Computed values

DFT-HSE06 gives a palladium-on-aluminum substitution in sapphire (Al2O3) (charge -2, spin 1/2, about C1 symmetry, nucleus: O with 3 Al at 1.78 to 1.88 Å and 1 Pd at 2.41 Å, 2.41 Å from the atom with the most spin) a ¹⁷O isotropic hyperfine coupling constant of -12.5 MHz, an anisotropic ¹⁷O hyperfine coupling constant b (A∥ = a + 2b) of -3.68 MHz, an e²qQ/h for ¹⁷O of 3.06 MHz, a η of 0.56, a Voronoi atomic spin population ρ of 0.018 electrons and a l = 0 projected spin population in the atom's PAW sphere of 0.002 electrons.
DFT-HSE06 predicts that La on Zr's site next to Ta on Hf's site in HfZrO4 (Pc) (polar orthorhombic phase, Hf and Zr in alternate (001) planes, charge -1, spin 1/2, about C1 symmetry, nucleus: O with 1 Ta at 2.05 Å, 1 Zr at 2.15 Å and 1 Hf at 2.17 Å, 2.05 Å from the atom with the most spin) has a ¹⁷O isotropic hyperfine coupling constant of 3.93 MHz, an anisotropic ¹⁷O hyperfine coupling constant b (A∥ = a + 2b) of -3.72 MHz, an e²qQ/h for ¹⁷O of 2.62 MHz, a η of 0.19, a Voronoi atomic spin population ρ of 0.040 electrons and a l = 0 projected spin population in the atom's PAW sphere of -0.001 electrons.
DD-PBE0 on HSE06 geometries gives a fluorine-on-oxygen substitution next to a lutetium-on-hafnium substitution in baddeleyite-type HfO2 (charge -1, spin 1/2, on the O site with 3 Hf at a mean 2.08 Å, about C1 symmetry, nucleus: O with 4 Hf at 2.12 to 2.29 Å, 2.13 Å from the atom with the most spin) a ¹⁷O isotropic hyperfine coupling constant of -4.14 MHz, an anisotropic ¹⁷O hyperfine coupling constant b (A∥ = a + 2b) of -7.12 MHz, an e²qQ/h for ¹⁷O of 0.37 MHz and a Voronoi atomic spin population ρ of 0.089 electrons.
DFT-HSE06 predicts that Ti on Zr's site next to a vacancy of O in monoclinic ZrO2 (P21/c) (charge +1, spin 1/2, on the O site with 3 Zr at a mean 2.09 Å, about C1 symmetry, nucleus: O with 1 Ti at 1.95 Å and 2 Zr at 2.11 to 2.17 Å, 1.95 Å from the atom with the most spin) has a ¹⁷O isotropic hyperfine coupling constant of 4.88 MHz, an anisotropic ¹⁷O hyperfine coupling constant b (A∥ = a + 2b) of -1.71 MHz, a Voronoi atomic spin population ρ of -0.001 electrons, a l = 0 projected spin population in the atom's PAW sphere of -0.001 electrons and a site-projected net spin of p character (PAW sphere) of -0.012 electrons.